DFT results

Task: estimate the DFT-LDA result for Sb2Te2S [C2/m].
Answer: atomic volume 28.1 A^3/atom

Task: estimate the r2SCANh result for ordered ZrSi0.5Ge0.5O4 [#119] ((110)-plane biaxial strain: -1%).
Answer: calculated E_gap 6.19 eV

Q: What does BEEF-vdW give for VAu4 [#87] (remark: not the ground state)?
A: The atomic volume is 17.9 A^3/atom.

Task: estimate the r2SCAN meta-GGA result for β-Ga2O3 [#12] (P = 5 GPa).
Answer: calculated lowest direct band-gap energy E_dir 3.173 eV
In the lab, Ga2O3 (β, monoclinic, C2/m) at ambient pressure shows a smallest direct gap of 4.76 eV.